Computed values

the Fe_Ti–V_O defect complex at the 180° (110) domain wall in tetragonal PbTiO$_3$ (defect in charge state +1 at (0.5, 0.5, 0.5) and (0.5, 0.5, 0) of the paraelectric reference cell, a and b held at the SrTiO$_3$ values, areal density one per 91 Å² of wall) was studied in HSE06 on r2SCAN+rVV10 geometries (remark: not checked against measurements; may not be converged with the cell's length), where its barrier for the same area of wall without the defect equals 0.432 eV. a vacant O site at the 180° domain wall lying in the (010) plane of the polar o-phase (Pca2₁) of HfO$_2$ (with the tetragonal pattern kept and the polar layers in register, at -2% biaxial strain across the polar axis, charge +2, defect at (0.25, 0.75, 0.25) of the non-polar parent's cell, 3-fold O site, one defect per 52 Å² of wall, wall moving with oxygen staying in its cation tetrahedron) was studied in HSE06 on r2SCAN+rVV10 geometries (remark: not checked against measurements), where its barrier for the same area of wall without the defect equals 0.136 eV. N-for-O substitution at the (010)-plane 180° ferroelectric domain wall in o-phase (Pca2_1) HfO$_2$ (with the tetragonal pattern reversed and the polar layers in register, which is locally Pbca, at -2% biaxial strain across the polar axis, charge -1, defect at (0.25, 0.75, 0.25) of the non-polar parent's cell, 3-fold O site, one defect per 52 Å² of wall, wall moving with oxygen crossing the cation plane) was studied in PBEsol on r2SCAN+rVV10 geometries (remark: not checked against measurements), where its barrier for the same area of wall without the defect equals 0.724 eV. Within r2SCAN on r2SCAN+rVV10 geometries, Be in place of Ga at the 180° domain wall on (21-30) in wurtzite GaN (an IDB* with a kink every 2½ cells, whose step moves those kinks, charge -1, one defect per 87 Å² of wall) (remark: not checked against measurements) is found to have a barrier for the same area of wall without the defect of 1.135 eV.